First-principles data

Task: estimate the SOGGA result for MgHg2S3 (Cm).
Answer: volume 24.2 Å^3/atom

Q: What does GGA-PBEsol give for Ga2AlNSb2 (Imm2) (remark: without LO-TO splitting)?
A: The highest Γ-point phonon frequency is 530 cm^-1.

Q: What does DD-PBE0 give for Ra4BiP3H4 (R3m)?
A: The computed minimum vertical band gap is 1.452 eV.

Task: estimate the r²SCAN result for Al3GaPNAs2 (Amm2).
Answer: density 3.796 g/cm³, mean nearest-neighbour (NN) spacing 2.173 Å, a 3.801 Å, unit-cell edge length b 7.539 Å, c-axis lattice parameter 10.55 Å and average distance between N and its 4 nearest neighbours 2.091 Å